formula & case & theory & remark & result \\
\hline
dimer-reconstructed Si0.5Ge0.5(100) bearing OH on Si and H on Ge in all dimers, in an alternating left-right pattern along the row & N atom (in C8H25N4Zr; bonded to 2 C and Zr; one of 3 alike) of reacted Zr(NMe2)4 (turned into C8H25N4Zr (with H from the slab, on O)), coverage 0.82 per nm² & r2SCAN+rVV10 & one random arrangement of the alloy; other products may be lower & N-C bond length (min) 1.44 Å; maximum bond distance r_max(N–C) 1.45 Å; length of the N–Zr bond 2.06 Å; height along the surface normal, measured from the adsorbate-free slab's topmost heavy atom 3.2 Å \\
hydroxylated hexagonal La2O3(0001) surface at a coverage of 10.0 OH nm⁻² & N atom (in C9H24HfN3; bonded to 2 C and Hf; accepting an H bond from O; one of 3 alike) of the adsorbed product of the step O-H* + Hf(NEtMe)4 → O-Hf(NEtMe)3* + HNEtMe, coverage 0.83 per nm² & r2SCAN+rVV10 & one of several forms of this termination; the surface is metastable, as it has a lower form; the product may have lower forms & N-C bond length (min) 1.45 Å; maximum bond distance r_max(N–C) 1.46 Å; length of the N–Hf bond 2.10 Å; H···acceptor distance of the hydrogen bond accepted from O 2.05 Å; height along the surface normal, measured from the adsorbate-free slab's topmost heavy atom 2.4 Å \\